Simulation summary

r²SCAN run on SrPt₄Tl (F4̄3m, no. 216) finished: D(EF) = 0.29 per eV per atom
HSE06 run on CaTcIrSi₂ (I4̄m2, no. 119) finished: calculated electronic band gap = 0.00 eV